1. VO[BO2F(OH)] in P-1, (-111) surface: r2SCAN+U+rVV10 (remark: perhaps lowered by a distortion) surface formation energy 0.25 J m-2